Relaxed structures from a DFT study of the etch step (*O)2SiF2 + HF(g) → (*O)SiF3 + *OH (HF breaking the Si-O back bond; once the site has reacted with 1 HF) on α-cristobalite SiO2(101) with 4.9 NH2 per nm²

They can include metastable forms, forms that only their symmetry keeps from distorting, and reference structures, such as a clean host or a free molecule. Many lattices were held, and may come from another functional. Learned potentials proposed many of the starting structures, and made any amorphous part.

A slab (3 F, 24 H, 7 N, 56 O and 32 Si atoms), relaxed in r2SCAN+rVV10 with the first 40 atoms held:
122
Lattice="12.8567 0 0 -2.0524 12.6918 0 0 0 22.5" pbc="T T F"
H 7.08 2.814 6
H 3.353 5.987 6
H -0.375 9.16 6
H 8.755 12.333 6
H 1.73 0.184 6.474
H 10.859 3.357 6.474
H 7.132 6.53 6.474
H 3.405 9.703 6.474
O 5.86 1.102 7.332
O 2.133 4.275 7.332
O 11.262 7.448 7.332
O 7.535 10.621 7.332
Si 6.589 2.542 7.355
Si 2.862 5.715 7.355
Si -0.866 8.888 7.355
Si 8.264 12.061 7.355
Si 2.254 0.295 7.843
O 9.267 0.518 7.774
Si 11.383 3.467 7.843
O 5.539 3.691 7.774
Si 7.656 6.64 7.843
O 1.812 6.864 7.774
Si 3.929 9.813 7.843
O 10.941 10.037 7.774
O 0 2.816 7.898
O 9.129 5.989 7.898
O 5.402 9.162 7.898
O 1.675 12.335 7.898
Si 5.232 0.017 8.345
O 2.383 1.84 8.29
Si 1.505 3.19 8.345
O 11.512 5.013 8.29
Si 10.634 6.363 8.345
O 7.785 8.186 8.29
Si 6.907 9.536 8.345
O 4.058 11.358 8.29
O 7.806 2.577 8.414
O 4.078 5.75 8.414
O 0.351 8.923 8.414
O 9.481 12.096 8.414
Si 9.103 1.721 8.846
O 10.409 2.67 8.871
Si 5.377 4.893 8.851
O 6.68 5.848 8.866
Si 1.648 8.067 8.854
O 2.955 9.021 8.864
Si 10.778 11.237 8.853
O -0.772 12.19 8.864
O 5.308 0.618 9.846
O 1.521 3.824 9.825
O 10.652 7.02 9.815
O 6.987 10.147 9.83
O 8.863 1.135 10.34
O 5.176 4.32 10.346
O 10.56 10.674 10.348
O 1.449 7.514 10.356
H 5.312 11.842 10.808
Si 4.631 0.482 11.308
O 0.091 2.215 11.339
Si 0.887 3.623 11.294
O 9.185 5.447 11.315
Si 10.021 6.832 11.284
Si 6.35 9.966 11.298
O 5.594 8.548 11.429
O 1.853 11.741 11.392
O 3.577 1.685 11.538
O 5.274 11.167 11.498
O -0.121 4.846 11.601
O 9.01 8.055 11.601
Si 9.454 1.407 11.829
Si -1.716 10.872 11.849
Si 5.718 4.488 11.863
Si 1.996 7.698 11.87
O -0.237 10.244 11.939
O 10.888 0.692 11.97
O 7.191 3.836 12.005
O 3.477 7.062 11.992
O 9.614 2.977 12.159
O 5.835 6.042 12.298
O 2.106 9.247 12.318
O -1.637 12.432 12.262
O 5.793 0.653 12.42
Si 12.411 1.105 12.394
O 2.077 3.643 12.389
Si 8.709 4.31 12.363
O 11.217 6.826 12.369
Si 4.998 7.421 12.43
O 7.539 10.081 12.405
Si 1.268 10.633 12.427
Si 3.386 2.759 12.756
O 4.7 3.709 12.848
Si -0.327 5.956 12.775
Si 8.841 9.148 12.793
O 8.435 0.727 12.886
O 0.985 6.908 12.861
O 10.158 10.082 12.868
Si 6.968 0.497 13.48
H 7.841 11.566 13.77
N 8.945 4.915 13.937
N -0.257 1.737 13.962
N 5.214 8.003 14.022
N 1.412 11.273 13.981
H -0.415 2.734 14.095
H 8.792 5.908 14.097
H 1.25 12.262 14.141
N 3.164 1.958 14.239
H 4.89 8.943 14.221
F 4.883 11.811 14.244
N -0.578 5.196 14.278
N 8.579 8.368 14.284
H 2.203 1.857 14.549
H 11.304 5.078 14.537
H 7.595 8.222 14.5
F 6.726 1.591 14.601
F 8.261 11.821 14.564
H 12.179 1.211 14.719
H 8.584 4.375 14.713
H 4.955 7.389 14.783
H 1.229 10.723 14.805
H 3.794 2.152 15.003
H -0.019 5.483 15.067
H 9.048 8.769 15.086

A slab (3 F, 24 H, 7 N, 56 O and 32 Si atoms), relaxed in r2SCAN+rVV10 with the first 40 atoms held:
122
Lattice="12.8567 0 0 -2.0524 12.6918 0 0 0 22.5" pbc="T T F"
H 7.08 2.814 6
H 3.353 5.987 6
H -0.375 9.16 6
H 8.755 12.333 6
H 1.73 0.184 6.474
H 10.859 3.357 6.474
H 7.132 6.53 6.474
H 3.405 9.703 6.474
O 5.86 1.102 7.332
O 2.133 4.275 7.332
O 11.262 7.448 7.332
O 7.535 10.621 7.332
Si 6.589 2.542 7.355
Si 2.862 5.715 7.355
Si -0.866 8.888 7.355
Si 8.264 12.061 7.355
Si 2.254 0.295 7.843
O 9.267 0.518 7.774
Si 11.383 3.467 7.843
O 5.539 3.691 7.774
Si 7.656 6.64 7.843
O 1.812 6.864 7.774
Si 3.929 9.813 7.843
O 10.941 10.037 7.774
O 0 2.816 7.898
O 9.129 5.989 7.898
O 5.402 9.162 7.898
O 1.675 12.335 7.898
Si 5.232 0.017 8.345
O 2.383 1.84 8.29
Si 1.505 3.19 8.345
O 11.512 5.013 8.29
Si 10.634 6.363 8.345
O 7.785 8.186 8.29
Si 6.907 9.536 8.345
O 4.058 11.358 8.29
O 7.806 2.577 8.414
O 4.078 5.75 8.414
O 0.351 8.923 8.414
O 9.481 12.096 8.414
Si 9.101 1.721 8.846
Si 10.777 11.238 8.849
O 10.41 2.666 8.874
Si 5.375 4.893 8.852
O 6.68 5.849 8.864
Si 1.648 8.063 8.857
O 2.955 9.021 8.865
O -0.773 12.189 8.867
O 5.303 0.626 9.835
O 1.568 3.825 9.822
O 10.703 7.013 9.815
O 6.93 10.188 9.822
O 5.178 4.323 10.346
O 10.518 10.688 10.345
O 8.88 1.129 10.351
O 1.457 7.486 10.351
H 5.27 11.785 10.939
O 0.24 2.136 11.311
Si 1.004 3.567 11.308
O 9.332 5.35 11.287
Si 10.129 6.755 11.296
Si 6.46 9.917 11.334
Si 4.803 0.406 11.367
O 5.618 8.56 11.427
O 2.011 11.663 11.425
O 3.781 1.595 11.746
O -0.044 4.741 11.662
O 9.102 7.943 11.662
O -0.173 10.237 11.748
O 5.463 11.204 11.69
Si 9.544 1.369 11.803
Si 5.779 4.5 11.839
Si -1.663 10.822 11.81
O 10.995 0.687 11.917
O 7.256 3.849 11.912
O 3.538 7.027 11.927
Si 2.048 7.654 11.854
O 9.628 2.908 12.231
O 6.125 0.47 12.291
Si 8.757 4.277 12.349
O 5.919 6.059 12.258
O 2.147 9.199 12.295
O 7.696 9.992 12.344
O -1.581 12.359 12.322
Si 12.521 1.068 12.377
O 2.202 3.582 12.382
O 11.327 6.754 12.374
Si 5.036 7.406 12.418
Si 1.287 10.571 12.393
Si -0.228 5.882 12.807
Si 8.955 9.075 12.816
O 8.639 0.545 12.944
Si 3.52 2.761 12.859
O 4.809 3.746 12.878
O 1.087 6.826 12.861
O 10.288 9.992 12.871
Si 4.877 12.222 13.404
H 7.169 12.66 13.467
F 3.737 11.083 13.655
N -0.178 1.729 13.932
N 8.953 4.913 13.914
N 5.215 7.991 14.006
N 1.006 11.053 13.994
H -0.311 2.729 14.073
H 8.785 5.908 14.052
F 6.03 11.277 14.114
H 4.879 8.932 14.191
H 0.211 11.654 14.161
N -0.487 5.152 14.323
N 8.652 8.37 14.331
N 3.243 2.224 14.435
H 2.327 1.848 14.642
H 11.398 5.077 14.608
H 7.673 8.309 14.595
H 1.793 11.321 14.565
F 6.7 0.484 14.687
H 12.384 1.209 14.745
H 8.576 4.389 14.693
H 4.945 7.38 14.766
H 3.978 1.757 14.947
H 0.107 5.408 15.097
H 9.228 8.636 15.116

A slab (3 F, 24 H, 7 N, 56 O and 32 Si atoms), relaxed in r2SCAN+rVV10 with the first 40 atoms held:
122
Lattice="12.8567 0 0 -2.0524 12.6918 0 0 0 22.5" pbc="T T F"
H 7.08 2.814 6
H 3.353 5.987 6
H -0.375 9.16 6
H 8.755 12.333 6
H 1.73 0.184 6.474
H 10.859 3.357 6.474
H 7.132 6.53 6.474
H 3.405 9.703 6.474
O 5.86 1.102 7.332
O 2.133 4.275 7.332
O 11.262 7.448 7.332
O 7.535 10.621 7.332
Si 6.589 2.542 7.355
Si 2.862 5.715 7.355
Si -0.866 8.888 7.355
Si 8.264 12.061 7.355
Si 2.254 0.295 7.843
O 9.267 0.518 7.774
Si 11.383 3.467 7.843
O 5.539 3.691 7.774
Si 7.656 6.64 7.843
O 1.812 6.864 7.774
Si 3.929 9.813 7.843
O 10.941 10.037 7.774
O 0 2.816 7.898
O 9.129 5.989 7.898
O 5.402 9.162 7.898
O 1.675 12.335 7.898
Si 5.232 0.017 8.345
O 2.383 1.84 8.29
Si 1.505 3.19 8.345
O 11.512 5.013 8.29
Si 10.634 6.363 8.345
O 7.785 8.186 8.29
Si 6.907 9.536 8.345
O 4.058 11.358 8.29
O 7.806 2.577 8.414
O 4.078 5.75 8.414
O 0.351 8.923 8.414
O 9.481 12.096 8.414
Si 5.375 4.892 8.848
Si 1.65 8.062 8.846
Si 9.099 1.714 8.853
O 10.408 2.662 8.86
O 6.679 5.845 8.864
O 2.95 9.024 8.867
Si 10.776 11.242 8.852
O -0.772 12.189 8.862
O 1.548 3.882 9.797
O 10.673 7.044 9.804
O 6.955 10.139 9.834
O 5.323 0.583 9.874
O 8.872 1.119 10.347
O 5.155 4.298 10.331
O 1.452 7.47 10.336
O 10.554 10.722 10.367
H 5.37 11.997 11.015
O 1.531 11.758 11.091
Si 4.494 0.414 11.251
O 0.177 2.297 11.328
Si 0.943 3.717 11.276
O 9.067 5.654 11.331
Si 10.016 6.953 11.271
Si 6.266 9.978 11.286
O 5.49 8.564 11.409
O 3.579 1.725 11.464
O 9.115 8.26 11.548
O 5.189 11.171 11.483
O -0.068 4.932 11.591
Si 9.524 1.563 11.782
O 9.756 3.169 11.821
Si 5.742 4.472 11.829
Si 1.973 7.72 11.846
O 10.95 0.803 11.898
O 7.234 3.873 11.918
Si 11.031 10.965 11.891
O 3.435 7.099 12.073
O 2.036 9.32 12.136
O -0.397 10.223 12.109
O 5.802 6.032 12.245
Si 1.145 10.648 12.193
O 2.155 3.748 12.347
Si 8.749 4.366 12.25
O -1.599 12.521 12.267
Si 12.448 1.207 12.366
O 11.201 6.873 12.366
Si 4.989 7.417 12.436
O 7.415 10.057 12.416
O 5.412 0.224 12.582
Si 3.407 2.781 12.704
O 4.77 3.651 12.838
Si -0.337 6.02 12.77
Si 8.766 9.248 12.793
O 0.942 7.019 12.878
O 9.993 10.305 12.935
O 8.574 1.286 13.032
H 8.1 0.487 13.311
N 1.512 11.477 13.72
H 0.995 12.366 13.809
N -0.245 1.854 13.936
N 9.025 4.802 13.881
H -0.41 2.854 14.047
N 5.296 7.922 14.036
Si 3.462 12.031 13.958
N 3.044 1.94 14.137
H 8.744 5.744 14.141
F 3.703 10.439 14.071
N 8.547 8.385 14.24
N -0.588 5.233 14.259
H 4.912 8.817 14.315
F 5.035 12.339 14.277
H 2.08 1.996 14.45
H 11.288 5.084 14.486
H 7.575 8.249 14.508
H 1.28 10.918 14.538
H 8.725 4.138 14.583
H 12.179 1.352 14.7
H 5.125 7.235 14.759
H 3.702 1.88 14.9
H 9.133 8.588 15.035
H -0.062 5.537 15.065
F 5.001 0.029 15.317

A slab (3 F, 24 H, 7 N, 56 O and 32 Si atoms), relaxed in r2SCAN+rVV10 with the first 40 atoms held:
122
Lattice="12.8567 0 0 -2.0524 12.6918 0 0 0 22.5" pbc="T T F"
H 7.08 2.814 6
H 3.353 5.987 6
H -0.375 9.16 6
H 8.755 12.333 6
H 1.73 0.184 6.474
H 10.859 3.357 6.474
H 7.132 6.53 6.474
H 3.405 9.703 6.474
O 5.86 1.102 7.332
O 2.133 4.275 7.332
O 11.262 7.448 7.332
O 7.535 10.621 7.332
Si 6.589 2.542 7.355
Si 2.862 5.715 7.355
Si -0.866 8.888 7.355
Si 8.264 12.061 7.355
Si 2.254 0.295 7.843
O 9.267 0.518 7.774
Si 11.383 3.467 7.843
O 5.539 3.691 7.774
Si 7.656 6.64 7.843
O 1.812 6.864 7.774
Si 3.929 9.813 7.843
O 10.941 10.037 7.774
O 0 2.816 7.898
O 9.129 5.989 7.898
O 5.402 9.162 7.898
O 1.675 12.335 7.898
Si 5.232 0.017 8.345
O 2.383 1.84 8.29
Si 1.505 3.19 8.345
O 11.512 5.013 8.29
Si 10.634 6.363 8.345
O 7.785 8.186 8.29
Si 6.907 9.536 8.345
O 4.058 11.358 8.29
O 7.806 2.577 8.414
O 4.078 5.75 8.414
O 0.351 8.923 8.414
O 9.481 12.096 8.414
Si 9.106 1.72 8.847
Si 10.778 11.238 8.848
O 10.409 2.675 8.865
Si 5.378 4.894 8.85
O 6.682 5.846 8.867
Si 1.648 8.062 8.851
O 2.953 9.025 8.875
O -0.771 12.191 8.868
O 1.541 3.857 9.807
O 10.677 7.005 9.821
O 6.927 10.172 9.825
O 5.237 0.614 9.858
O 8.913 1.138 10.337
O 5.183 4.314 10.348
O 1.452 7.459 10.337
O 10.572 10.655 10.338
O 0.223 2.174 11.314
Si 0.946 3.616 11.279
O 9.287 5.383 11.34
Si 10.081 6.792 11.301
O 5.698 8.347 11.264
Si 6.341 9.84 11.292
Si 4.722 0.428 11.378
H 4.266 10.625 11.456
O 2.096 11.622 11.549
O -0.103 4.784 11.638
O 9.069 8.001 11.635
O 3.564 1.515 11.72
O 5.161 10.877 11.715
Si 9.533 1.335 11.815
Si 5.781 4.432 11.849
Si 2.051 7.617 11.833
Si -1.671 10.83 11.825
O 10.999 0.676 11.917
O 7.258 3.791 11.929
O 3.528 6.966 11.916
O -0.188 10.184 11.87
O 9.662 2.899 12.216
O 2.182 9.172 12.245
O -1.544 12.385 12.244
O 2.182 3.683 12.323
O 5.927 0.698 12.414
Si 12.514 1.065 12.351
Si 8.766 4.242 12.363
O 5.878 5.957 12.368
O 11.294 6.813 12.37
Si 5.049 7.345 12.36
O 7.545 9.982 12.357
Si 1.293 10.527 12.452
Si 3.429 2.753 12.759
O 4.782 3.622 12.835
Si -0.275 5.92 12.791
Si 8.863 9.132 12.788
O 8.571 0.563 12.85
O 1.059 6.843 12.857
O 10.192 10.068 12.858
Si 7.102 0.545 13.486
N -0.123 1.701 13.921
N 8.945 4.848 13.946
N 5.214 8.068 13.899
H 4.944 9.041 13.991
N 1.157 11.067 14.033
H -0.344 2.684 14.07
H 8.739 5.832 14.099
N -0.526 5.176 14.304
N 8.61 8.4 14.305
H 2.172 1.762 14.405
N 3.121 2.15 14.359
F 4.922 11.934 14.357
F 7.038 1.793 14.46
H 11.351 5.024 14.534
H 1.847 11.643 14.508
H 7.636 8.307 14.576
H 12.396 1.154 14.702
H 8.567 4.291 14.702
H 4.879 7.552 14.702
H 0.533 10.613 14.68
H 4.074 1.12 14.901
H 3.167 2.893 15.052
H -0.028 5.541 15.103
H 9.18 8.686 15.087
F 4.699 0.429 15.281

A slab (3 F, 24 H, 7 N, 56 O and 32 Si atoms), relaxed in r2SCAN+rVV10 with the first 40 atoms held:
122
Lattice="12.8567 0 0 -2.0524 12.6918 0 0 0 22.5" pbc="T T F"
H 7.08 2.814 6
H 3.353 5.987 6
H -0.375 9.16 6
H 8.755 12.333 6
H 1.73 0.184 6.474
H 10.859 3.357 6.474
H 7.132 6.53 6.474
H 3.405 9.703 6.474
O 5.86 1.102 7.332
O 2.133 4.275 7.332
O 11.262 7.448 7.332
O 7.535 10.621 7.332
Si 6.589 2.542 7.355
Si 2.862 5.715 7.355
Si -0.866 8.888 7.355
Si 8.264 12.061 7.355
Si 2.254 0.295 7.843
O 9.267 0.518 7.774
Si 11.383 3.467 7.843
O 5.539 3.691 7.774
Si 7.656 6.64 7.843
O 1.812 6.864 7.774
Si 3.929 9.813 7.843
O 10.941 10.037 7.774
O 0 2.816 7.898
O 9.129 5.989 7.898
O 5.402 9.162 7.898
O 1.675 12.335 7.898
Si 5.232 0.017 8.345
O 2.383 1.84 8.29
Si 1.505 3.19 8.345
O 11.512 5.013 8.29
Si 10.634 6.363 8.345
O 7.785 8.186 8.29
Si 6.907 9.536 8.345
O 4.058 11.358 8.29
O 7.806 2.577 8.414
O 4.078 5.75 8.414
O 0.351 8.923 8.414
O 9.481 12.096 8.414
Si 9.103 1.721 8.845
O 10.409 2.671 8.868
Si 5.377 4.892 8.853
O 6.681 5.845 8.866
Si 1.648 8.065 8.854
O 2.955 9.025 8.875
Si 10.779 11.238 8.85
O -0.77 12.19 8.867
O 5.287 0.644 9.833
O 1.547 3.825 9.824
O 10.664 7.002 9.823
O 6.92 10.168 9.828
O 8.884 1.145 10.34
O 5.175 4.311 10.349
O 10.574 10.662 10.342
O 1.447 7.5 10.353
Si 4.705 0.434 11.317
O 0.185 2.152 11.32
Si 0.946 3.577 11.298
O 9.284 5.353 11.325
Si 10.072 6.768 11.303
O 5.73 8.328 11.284
Si 6.365 9.823 11.303
H 4.303 10.657 11.438
O 2.062 11.625 11.414
O 3.565 1.533 11.622
O -0.082 4.77 11.641
O 9.046 7.96 11.662
Si 9.517 1.334 11.809
Si -1.669 10.83 11.831
O 5.191 10.859 11.758
O 10.967 0.653 11.908
O 7.238 3.78 11.938
Si 5.75 4.404 11.86
O 3.522 7.006 11.917
Si 2.036 7.637 11.855
O -0.17 10.225 11.864
O 9.622 2.881 12.253
O 2.152 9.182 12.331
O -1.574 12.38 12.276
O 5.906 0.649 12.38
Si 12.479 1.057 12.375
O 2.15 3.595 12.379
Si 8.741 4.242 12.369
O 5.837 5.928 12.39
O 11.288 6.78 12.367
Si 5.048 7.337 12.373
O 7.578 9.994 12.353
Si 1.319 10.576 12.419
Si 3.419 2.673 12.786
O 4.769 3.566 12.834
Si -0.274 5.9 12.795
Si 8.879 9.113 12.802
O 10.224 10.018 12.848
O 8.572 0.518 12.87
O 1.053 6.836 12.862
Si 7.069 0.519 13.453
N -0.219 1.7 13.942
N 8.923 4.873 13.939
N 5.225 8.054 13.913
H 7.773 12.185 13.901
H 4.933 9.02 14.014
N 1.401 11.226 13.974
H -0.386 2.695 14.071
H 8.76 5.866 14.085
H 1.299 12.226 14.117
N 3.187 1.927 14.298
N -0.533 5.168 14.309
N 8.622 8.393 14.325
F 6.954 1.768 14.424
F 4.857 11.955 14.386
H 7.637 8.266 14.548
H 2.218 1.798 14.574
H 11.349 5.058 14.572
F 8.397 11.999 14.574
H 12.204 1.172 14.69
H 8.551 4.339 14.714
H 4.912 7.525 14.716
H 1.077 10.707 14.775
H 3.759 2.221 15.076
H 0.029 5.456 15.096
H 9.096 8.818 15.11

A slab (3 F, 24 H, 7 N, 56 O and 32 Si atoms), relaxed in r2SCAN+rVV10 with the first 40 atoms held:
122
Lattice="12.8567 0 0 -2.0524 12.6918 0 0 0 22.5" pbc="T T F"
H 7.08 2.814 6
H 3.353 5.987 6
H -0.375 9.16 6
H 8.755 12.333 6
H 1.73 0.184 6.474
H 10.859 3.357 6.474
H 7.132 6.53 6.474
H 3.405 9.703 6.474
O 5.86 1.102 7.332
O 2.133 4.275 7.332
O 11.262 7.448 7.332
O 7.535 10.621 7.332
Si 6.589 2.542 7.355
Si 2.862 5.715 7.355
Si -0.866 8.888 7.355
Si 8.264 12.061 7.355
Si 2.254 0.295 7.843
O 9.267 0.518 7.774
Si 11.383 3.467 7.843
O 5.539 3.691 7.774
Si 7.656 6.64 7.843
O 1.812 6.864 7.774
Si 3.929 9.813 7.843
O 10.941 10.037 7.774
O 0 2.816 7.898
O 9.129 5.989 7.898
O 5.402 9.162 7.898
O 1.675 12.335 7.898
Si 5.232 0.017 8.345
O 2.383 1.84 8.29
Si 1.505 3.19 8.345
O 11.512 5.013 8.29
Si 10.634 6.363 8.345
O 7.785 8.186 8.29
Si 6.907 9.536 8.345
O 4.058 11.358 8.29
O 7.806 2.577 8.414
O 4.078 5.75 8.414
O 0.351 8.923 8.414
O 9.481 12.096 8.414
Si 9.103 1.722 8.846
O 10.409 2.67 8.871
Si 5.377 4.894 8.852
O 6.681 5.847 8.866
Si 1.648 8.067 8.854
O 2.955 9.021 8.864
Si 10.778 11.237 8.853
O -0.772 12.19 8.864
O 5.314 0.618 9.846
O 1.526 3.827 9.824
O 10.651 7.018 9.817
O 6.98 10.154 9.825
O 8.866 1.137 10.342
O 5.177 4.321 10.348
O 10.564 10.673 10.348
O 1.446 7.513 10.356
H 5.285 11.824 10.782
Si 4.642 0.487 11.31
O 0.092 2.225 11.337
Si 0.892 3.631 11.292
O 9.186 5.452 11.324
Si 10.021 6.84 11.288
Si 6.342 9.966 11.293
O 5.577 8.549 11.41
O 1.861 11.75 11.404
O 3.593 1.693 11.538
O 5.265 11.169 11.491
O -0.113 4.856 11.597
O 9.018 8.066 11.607
Si 9.461 1.406 11.827
Si -1.715 10.876 11.85
Si 5.717 4.496 11.864
Si 1.994 7.701 11.87
O -0.236 10.246 11.946
O 10.898 0.699 11.979
O 7.189 3.843 12.008
O 3.471 7.058 11.993
O 9.601 2.973 12.17
O 5.834 6.05 12.297
O 2.107 9.252 12.311
O -1.626 12.439 12.252
O 5.817 0.664 12.411
Si 12.426 1.112 12.394
O 2.08 3.644 12.39
Si 8.707 4.316 12.369
O 11.218 6.829 12.372
Si 4.993 7.428 12.423
O 7.523 10.071 12.397
Si 1.27 10.638 12.43
Si 3.391 2.764 12.756
Si -0.325 5.961 12.775
Si 8.83 9.166 12.795
O 8.472 0.685 12.896
O 4.7 3.72 12.854
O 0.983 6.918 12.866
O 10.15 10.101 12.87
Si 6.986 0.477 13.471
H 7.891 11.991 13.84
N 8.945 4.917 13.943
N -0.236 1.739 13.963
N 5.206 8.024 14.009
N 1.416 11.274 13.987
H -0.39 2.736 14.098
H 8.789 5.911 14.102
H 1.268 12.267 14.139
N 3.172 1.956 14.236
H 4.887 8.969 14.193
F 4.883 11.791 14.234
N -0.573 5.191 14.273
N 8.578 8.383 14.287
H 2.21 1.849 14.545
H 11.309 5.07 14.533
H 7.595 8.253 14.518
F 6.765 1.572 14.596
F 8.395 11.982 14.623
H 12.198 1.211 14.716
H 8.589 4.377 14.721
H 4.932 7.423 14.775
H 1.189 10.732 14.805
H 3.798 2.155 15.003
H -0.014 5.472 15.064
H 9.071 8.761 15.084

A slab (3 F, 24 H, 7 N, 56 O and 32 Si atoms), relaxed in r2SCAN+rVV10 with the first 40 atoms held:
122
Lattice="12.8567 0 0 -2.0524 12.6918 0 0 0 22.5" pbc="T T F"
H 7.08 2.814 6
H 3.353 5.987 6
H -0.375 9.16 6
H 8.755 12.333 6
H 1.73 0.184 6.474
H 10.859 3.357 6.474
H 7.132 6.53 6.474
H 3.405 9.703 6.474
O 5.86 1.102 7.332
O 2.133 4.275 7.332
O 11.262 7.448 7.332
O 7.535 10.621 7.332
Si 6.589 2.542 7.355
Si 2.862 5.715 7.355
Si -0.866 8.888 7.355
Si 8.264 12.061 7.355
Si 2.254 0.294 7.843
O 9.266 0.518 7.774
Si 11.383 3.467 7.843
O 5.539 3.691 7.774
Si 7.656 6.64 7.843
O 1.812 6.864 7.774
Si 3.929 9.813 7.843
O 10.942 10.037 7.774
O 0 2.816 7.898
O 9.129 5.989 7.898
O 5.402 9.162 7.898
O 1.675 12.335 7.898
Si 5.232 0.017 8.345
O 2.383 1.84 8.29
Si 1.505 3.19 8.345
O 11.512 5.013 8.29
Si 10.634 6.363 8.345
O 7.785 8.186 8.29
Si 6.907 9.536 8.345
O 4.058 11.358 8.29
O 7.806 2.577 8.414
O 4.078 5.75 8.414
O 0.351 8.923 8.414
O 9.48 12.096 8.414
Si 9.103 1.721 8.842
Si 1.648 8.065 8.848
O 10.41 2.672 8.871
Si 5.376 4.893 8.852
O 6.684 5.842 8.867
O 2.955 9.016 8.868
Si 10.779 11.238 8.854
O -0.775 12.194 8.865
O 5.282 0.631 9.843
O 1.547 3.844 9.816
O 10.681 7.004 9.822
O 6.923 10.167 9.831
O 8.895 1.144 10.341
O 5.168 4.316 10.348
O 1.426 7.484 10.339
O 10.581 10.674 10.357
Si 4.536 0.374 11.248
O 1.676 11.657 11.178
O 0.207 2.177 11.322
Si 0.955 3.611 11.293
O 9.28 5.377 11.324
Si 10.075 6.788 11.296
O 5.704 8.317 11.264
Si 6.305 9.825 11.286
O 3.501 1.592 11.521
O -0.088 4.794 11.634
O 9.065 8 11.625
O 5.058 10.76 11.693
Si 9.532 1.359 11.801
Si 2.017 7.651 11.834
H 5.117 11.716 11.816
O 10.986 0.687 11.905
O 7.238 3.804 11.93
Si 5.741 4.404 11.858
O 3.492 7.007 11.919
Si -1.732 10.838 11.874
O -0.283 10.147 12.041
O 9.625 2.905 12.259
O 2.119 9.209 12.262
Si 1.258 10.576 12.316
O -1.576 12.394 12.302
Si 12.495 1.086 12.371
O 2.155 3.65 12.377
Si 8.735 4.266 12.365
O 5.802 5.926 12.401
O 11.271 6.794 12.383
Si 5.02 7.342 12.358
O 7.497 9.952 12.375
O 5.639 0.325 12.456
Si 3.407 2.677 12.735
O 8.547 0.559 12.834
O 4.778 3.535 12.824
Si -0.281 5.921 12.792
Si 8.816 9.107 12.792
O 1.037 6.866 12.862
O 10.097 10.097 12.883
H 3.266 12.416 13.159
N 1.614 11.32 13.815
N -0.21 1.745 13.936
N 8.91 4.898 13.937
N 5.19 8.074 13.897
H 4.91 9.047 13.955
H 1.195 12.223 14.033
H -0.387 2.742 14.051
H 8.742 5.895 14.061
N 3.139 1.894 14.227
Si 8.049 0.657 14.334
N -0.535 5.177 14.304
N 8.568 8.334 14.292
H 2.166 1.848 14.517
F 7.269 1.988 14.646
H 11.349 5.08 14.579
H 7.594 8.243 14.565
H 1.666 10.744 14.643
H 12.244 1.234 14.711
H 8.49 4.382 14.7
H 4.821 7.57 14.693
F 5.079 12.133 14.719
H 3.745 2.125 15
H 0.045 5.442 15.085
H 9.149 8.591 15.075
F 9.27 0.635 15.333
